Calculated properties

crystal & case & theory & remark & result \\
\hline
Al(111) (clean surface) & C atom (bonded to 2 H, C and S) of intact adsorbed EtSH, at a coverage of 0.91/nm² & RPBE ΔSCF on r2SCAN+rVV10 geometries & not checked against measurements & core-level C 1s binding-energy shift (relative to C bonded to 2 H, C and S in gaseous EtSH, after adding the adsorbate-free surface's work function) -1.70 eV \\
0.25 ML O(hcp)/Ru(0001)-(2×2) & C atom (bonded to 3 H and N; one of 3 alike) of intact adsorbed AlH3(NMe3), at a coverage of 0.99/nm² & PBEsol ΔSCF on r2SCAN+rVV10 geometries & not checked against measurements; at best metastable, as a reacted form is lower; the hole is probably overscreened in this small cell & core-level C 1s binding-energy shift (relative to C bonded to 3 H and N in gaseous AlH3(NMe3), after adding the adsorbate-free surface's work function) -1.12 eV \\